DFT results

At the r²SCAN level, a substitutional chlorine impurity in cubic Cu (space group No. 225) (108-site supercell) shows a highest principal value of the elastic dipole tensor of 9 eV.